First-principles data

At the r²SCAN+U level, alpha-MnMoO4-type chromium orthovanadate shows a Pugh's ductility index (B/G) of 2.57, a compressional wave velocity of 7.93 km s⁻¹, a transverse speed of sound of 4.01 km s⁻¹, a vm of 4.50 km s⁻¹, a Debye temperature (ΘD) of 589 K and a κph,min of 1.7 W/mK.
At the r²SCAN+U level, Ba₃VO₅ (P4/ncc) shows a Pugh's ductility index (B/G) of 2.08, a compressional wave velocity of 4.36 km s⁻¹, a transverse speed of sound of 2.36 km s⁻¹, a vm of 2.63 km s⁻¹, a Debye temperature (ΘD) of 301 K and a κph,min of 0.75 W/mK.
At the DFT-r2SCAN level, Mg₃Pd₂Au₃ (Pmmm) (remark: metallic, and in good metals electrons carry most of the heat) shows a Pugh's ductility index (B/G) of 2.95, a compressional wave velocity of 3.91 km s⁻¹, a transverse speed of sound of 1.89 km s⁻¹, a vm of 2.13 km s⁻¹, a Debye temperature (ΘD) of 249 K and a κph,min of 0.66 W/mK.
At the DFT-r2SCAN level, MoGaGe (P3₂12) (remark: metallic, and in good metals electrons carry most of the heat) shows a Pugh's ductility index (B/G) of 1.45, a compressional wave velocity of 6.18 km s⁻¹, a transverse speed of sound of 3.70 km s⁻¹, a vm of 4.09 km s⁻¹, a Debye temperature (ΘD) of 494 K and a κph,min of 1.2 W/mK.
According to DFT-r2SCAN, La₂InGa₃ (Fmmm) (remark: metallic, and in good metals electrons carry most of the heat) has a Pugh's ductility index (B/G) of 1.35, a compressional wave velocity of 4.54 km s⁻¹, a transverse speed of sound of 2.77 km s⁻¹, a vm of 3.06 km s⁻¹, a Debye temperature (ΘD) of 310 K and a κph,min of 0.65 W/mK.
At the DFT-r2SCAN level, Ba₃PdZn (P2₁/m) (remark: metallic, and in good metals electrons carry most of the heat) shows a Pugh's ductility index (B/G) of 2.54, a compressional wave velocity of 2.21 km s⁻¹, a transverse speed of sound of 1.12 km s⁻¹, a vm of 1.26 km s⁻¹, a Debye temperature (ΘD) of 112 K and a κph,min of 0.22 W/mK.
At the DFT-r2SCAN level, LuAuSi (P-6m2) (remark: metallic, and in good metals electrons carry most of the heat) shows a Pugh's ductility index (B/G) of 1.65, a compressional wave velocity of 4.25 km s⁻¹, a transverse speed of sound of 2.46 km s⁻¹, a vm of 2.73 km s⁻¹, a Debye temperature (ΘD) of 305 K and a κph,min of 0.72 W/mK.
At the DFT-r2SCAN level, ScHfSnC (P-6m2) (remark: metallic, and in good metals electrons carry most of the heat) shows a Pugh's ductility index (B/G) of 1.44, a compressional wave velocity of 5.33 km s⁻¹, a transverse speed of sound of 3.20 km s⁻¹, a vm of 3.54 km s⁻¹, a Debye temperature (ΘD) of 404 K and a κph,min of 0.96 W/mK.
At the r²SCAN+rVV10 level, ZnSnSbAs (R3m) shows a Pugh's ductility index (B/G) of 1.85, a compressional wave velocity of 3.97 km s⁻¹, a transverse speed of sound of 2.23 km s⁻¹, a vm of 2.48 km s⁻¹, a Debye temperature (ΘD) of 243 K and a κph,min of 0.51 W/mK.
At the DFT-r2SCAN level, Cu₂AsPO₇ (Cm) shows a Pugh's ductility index (B/G) of 2.10, a compressional wave velocity of 5.97 km s⁻¹, a transverse speed of sound of 3.22 km s⁻¹, a vm of 3.59 km s⁻¹, a Debye temperature (ΘD) of 473 K and a κph,min of 1.3 W/mK.
According to DFT-r2SCAN, Ba2Ir4In13 (Cmc21) (remark: metallic, and in good metals electrons carry most of the heat) has a Pugh's ductility index (B/G) of 2.00, a compressional wave velocity of 3.73 km s⁻¹, a transverse speed of sound of 2.04 km s⁻¹, a vm of 2.28 km s⁻¹, a Debye temperature (ΘD) of 235 K and a κph,min of 0.52 W/mK.
According to r²SCAN+rVV10, cesium guanidinate (Pnma) has a Pugh's ductility index (B/G) of 2.36, a compressional wave velocity of 3.70 km s⁻¹, a transverse speed of sound of 1.93 km s⁻¹, a vm of 2.16 km s⁻¹, a Debye temperature (ΘD) of 290 K and a κph,min of 0.86 W/mK.
At the DFT-r2SCAN level, BaZn₂Al₄ (Cmmm) (remark: metallic, and in good metals electrons carry most of the heat) shows a Pugh's ductility index (B/G) of 2.49, a compressional wave velocity of 4.45 km s⁻¹, a transverse speed of sound of 2.28 km s⁻¹, a vm of 2.55 km s⁻¹, a Debye temperature (ΘD) of 278 K and a κph,min of 0.67 W/mK.
According to DFT-r2SCAN, Y₅CuAl₄ (P4/mmm) (remark: metallic, and in good metals electrons carry most of the heat) has a Pugh's ductility index (B/G) of 2.08, a compressional wave velocity of 4.97 km s⁻¹, a transverse speed of sound of 2.69 km s⁻¹, a vm of 3.00 km s⁻¹, a Debye temperature (ΘD) of 315 K and a κph,min of 0.71 W/mK.
According to DFT-r2SCAN, Ca₄Au₃Zn (Pmm2) (remark: metallic, and in good metals electrons carry most of the heat) has a Pugh's ductility index (B/G) of 2.39, a compressional wave velocity of 3.33 km s⁻¹, a transverse speed of sound of 1.73 km s⁻¹, a vm of 1.93 km s⁻¹, a Debye temperature (ΘD) of 196 K and a κph,min of 0.44 W/mK.
At the r²SCAN+U level, CuNiAlF₆ (P-31c) shows a Pugh's ductility index (B/G) of 5.89, a compressional wave velocity of 4.52 km s⁻¹, a transverse speed of sound of 1.68 km s⁻¹, a vm of 1.91 km s⁻¹, a Debye temperature (ΘD) of 252 K and a κph,min of 0.87 W/mK.
At the DFT-r2SCAN level, IrSb₂ (P2₁/c) shows a Pugh's ductility index (B/G) of 1.56, a compressional wave velocity of 4.71 km s⁻¹, a transverse speed of sound of 2.77 km s⁻¹, a vm of 3.07 km s⁻¹, a Debye temperature (ΘD) of 324 K and a κph,min of 0.72 W/mK.
At the DFT-r2SCAN level, Sc₃Ni₂RuGa₃ (P-62m) (remark: metallic, and in good metals electrons carry most of the heat) shows a Pugh's ductility index (B/G) of 2.61, a compressional wave velocity of 5.38 km s⁻¹, a transverse speed of sound of 2.71 km s⁻¹, a vm of 3.04 km s⁻¹, a Debye temperature (ΘD) of 361 K and a κph,min of 0.96 W/mK.
At the r²SCAN+rVV10 level, potassium μ-oxo-bis(pentachlororuthenate(IV)) (I4/mmm) shows a Pugh's ductility index (B/G) of 1.75, a compressional wave velocity of 3.57 km s⁻¹, a transverse speed of sound of 2.04 km s⁻¹, a vm of 2.26 km s⁻¹, a Debye temperature (ΘD) of 231 K and a κph,min of 0.50 W/mK.
According to DFT-r2SCAN, CsMoO₂(PO₄) (Fddd) has a Pugh's ductility index (B/G) of 1.89, a compressional wave velocity of 4.54 km s⁻¹, a transverse speed of sound of 2.53 km s⁻¹, a vm of 2.82 km s⁻¹, a Debye temperature (ΘD) of 334 K and a κph,min of 0.85 W/mK.
At the DFT-r2SCAN level, YAuGa₂ (Cmcm) (remark: metallic, and in good metals electrons carry most of the heat) shows a Pugh's ductility index (B/G) of 2.14, a compressional wave velocity of 4.19 km s⁻¹, a transverse speed of sound of 2.25 km s⁻¹, a vm of 2.51 km s⁻¹, a Debye temperature (ΘD) of 280 K and a κph,min of 0.68 W/mK.
At the DFT-r2SCAN level, Ca2RuF8 (C2/m) shows a Pugh's ductility index (B/G) of 2.62, a compressional wave velocity of 5.44 km s⁻¹, a transverse speed of sound of 2.74 km s⁻¹, a vm of 3.07 km s⁻¹, a Debye temperature (ΘD) of 384 K and a κph,min of 1.1 W/mK.
At the r²SCAN+U+rVV10 level, C₂H₁₀Cr₂N₂O₇ (C2/c) shows a Pugh's ductility index (B/G) of 2.29, a compressional wave velocity of 4.54 km s⁻¹, a transverse speed of sound of 2.38 km s⁻¹, a vm of 2.66 km s⁻¹, a Debye temperature (ΘD) of 383 K and a κph,min of 1.2 W/mK.
According to r²SCAN+rVV10, CuTeSeCl (P21/c) has a Pugh's ductility index (B/G) of 1.86, a compressional wave velocity of 2.81 km s⁻¹, a transverse speed of sound of 1.57 km s⁻¹, a vm of 1.75 km s⁻¹, a Debye temperature (ΘD) of 178 K and a κph,min of 0.39 W/mK.
At the DFT-r2SCAN level, Ba₃HfIr₂O₉ (P6₃/mmc) shows a Pugh's ductility index (B/G) of 2.06, a compressional wave velocity of 5.35 km s⁻¹, a transverse speed of sound of 2.91 km s⁻¹, a vm of 3.24 km s⁻¹, a Debye temperature (ΘD) of 402 K and a κph,min of 1.1 W/mK.
According to DFT-r2SCAN, TiPd7 (I4/mmm) (remark: metallic, and in good metals electrons carry most of the heat) has a Pugh's ductility index (B/G) of 2.80, a compressional wave velocity of 4.99 km s⁻¹, a transverse speed of sound of 2.46 km s⁻¹, a vm of 2.76 km s⁻¹, a Debye temperature (ΘD) of 334 K and a κph,min of 0.91 W/mK.
At the r²SCAN+rVV10 level, C₈H₅NO₈U (C2/c) shows a Pugh's ductility index (B/G) of 2.30, a compressional wave velocity of 3.80 km s⁻¹, a transverse speed of sound of 1.99 km s⁻¹, a vm of 2.23 km s⁻¹, a Debye temperature (ΘD) of 298 K and a κph,min of 0.87 W/mK.
At the DFT-r2SCAN level, Mg₄Pt₁₅Zn (P4/mmm) (remark: metallic, and in good metals electrons carry most of the heat) shows a Pugh's ductility index (B/G) of 2.51, a compressional wave velocity of 4.36 km s⁻¹, a transverse speed of sound of 2.22 km s⁻¹, a vm of 2.49 km s⁻¹, a Debye temperature (ΘD) of 300 K and a κph,min of 0.80 W/mK.
At the DFT-r2SCAN level, TlSO₃F (Pnma) shows a Pugh's ductility index (B/G) of 2.99, a compressional wave velocity of 2.57 km s⁻¹, a transverse speed of sound of 1.24 km s⁻¹, a vm of 1.39 km s⁻¹, a Debye temperature (ΘD) of 164 K and a κph,min of 0.44 W/mK.
According to DFT-r2SCAN, Y₃Pt₁₂Sb (P4/mmm) (remark: metallic, and in good metals electrons carry most of the heat) has a Pugh's ductility index (B/G) of 2.90, a compressional wave velocity of 4.11 km s⁻¹, a transverse speed of sound of 2.00 km s⁻¹, a vm of 2.24 km s⁻¹, a Debye temperature (ΘD) of 260 K and a κph,min of 0.68 W/mK.
At the DFT-r2SCAN level, Pd₅Au (C2/m) (remark: metallic, and in good metals electrons carry most of the heat) shows a Pugh's ductility index (B/G) of 3.66, a compressional wave velocity of 4.30 km s⁻¹, a transverse speed of sound of 1.93 km s⁻¹, a vm of 2.17 km s⁻¹, a Debye temperature (ΘD) of 260 K and a κph,min of 0.73 W/mK.
According to DFT-r2SCAN, Hg₂ZnS₃ (Cmc2₁) has a Pugh's ductility index (B/G) of 3.19, a compressional wave velocity of 3.72 km s⁻¹, a transverse speed of sound of 1.75 km s⁻¹, a vm of 1.97 km s⁻¹, a Debye temperature (ΘD) of 204 K and a κph,min of 0.49 W/mK.